DFT results

Formula & Space group & Method & Result \\
\hline
rhombohedral GaInSSe & R3m & MACE-MPA-0+D3(BJ) (machine-learned potential) & C44 13.95 GPa; Poisson's ratio (Voigt–Reuss–Hill average) 0.257 \\
tetragonal Ru2ThGe2 & I4/mmm & PET-OMat-S (machine-learned potential) & C44 67.79 GPa; Poisson's ratio (Voigt–Reuss–Hill average) 0.304; longitudinal acoustic velocity (polycrystalline average) 4.880 km/s; transverse elastic wave velocity in the polycrystal 2.589 km/s; θ_D from the mean sound velocity 325.6 K \\
NbW2CN2 & P-6m2 & PET-MAD-S 1.6 (machine-learned potential) & C44 178.4 GPa \\
rhombohedral In5P3As2 & R3m & PET-MAD-S 1.6+D3(BJ) (machine-learned potential) & C44 23.81 GPa \\